- In-Ga-Zn oxide (amorphous, 3:2:1 metal atomic ratio), pristine: HSE06 ΔSCF on r2SCAN geometries (remark: such values missed their lab check; a learned potential made the glass) maximum over 8 quenched samples of the change in the average O 1s minus In 3d binding-energy separation relative to crystalline In2O3 0.17 eV, 1σ of Δ⟨EB(O 1s) − EB(In 3d)⟩ over 8 quenched samples 0.07 eV, sample-minus-crystalline ZnO shift in the mean O 1s − Zn 2p binding-energy difference, averaged over 8 quenched samples -0.30 eV, sample-minus-crystalline ZnO shift in the mean O 1s − Zn 2p binding-energy difference, min over 8 quenched samples -0.38 eV, maximum over 8 quenched samples of the change in the average O 1s minus Zn 2p binding-energy separation relative to crystalline ZnO -0.21 eV, 1σ of Δ⟨EB(O 1s) − EB(Zn 2p)⟩ over 8 quenched samples 0.06 eV
- In-Ga-Zn oxide (amorphous, 2:1:3 metal atomic ratio), quenched, defect-free, sample ID 3: HSE06 ΔSCF on r2SCAN geometries (remark: such values missed their lab check; a learned potential made the glass) shift of the mean ΔBE (O 1s − In 3d) from its value in crystalline In2O3 0.11 eV, shift in the mean binding-energy separation (O 1s minus Ga 2p) with respect to crystalline β-Ga2O3 -0.27 eV, shift of the mean ΔBE (O 1s − Zn 2p) from its value in crystalline ZnO -0.31 eV